Calculated properties

Task: estimate the ωB97M-V//r²SCAN+rVV10 with a CCSD(T) cluster correction result for the etch step (*Si)SiH2(OH) + HF(g) + H2O(g) → *SiH + H2O(g) + SiH2F(OH)(g) (HF breaking the last Si-Si back bond, with H2O as the proton's relay) on H-terminated Si(111) with one H per top-layer Si atom (periodic surface cell, 1.15 nm² in area) (remark: r2SCAN+rVV10 missed its lab check on barriers).
Answer: E(TS) − E(adsorbed state) 1.52 eV, energy of the TS referenced to the separated reactants 0.68 eV and energy barrier of the back reaction from the adsorbed products 2.38 eV

Q: What does rev-vdW-DF2//r²SCAN+rVV10 give for the etch step (*CH2)(*O)2SiF + HF(g) → (*O)2SiF2 + *CH3 (HF breaking the Si-C back bond; CH2 in place of one of the site's O neighbours) on hydroxylated α-cristobalite SiO2(101) with 4.9 single silanols per nm² (periodic surface cell, 1.63 nm² in area) (remark: r2SCAN+rVV10 missed its lab check on barriers)?
A: The E(TS) − E(adsorbed state) is 2.32 eV, the energy of the TS referenced to the separated reactants is 1.67 eV and the backward reaction barrier is 2.02 eV.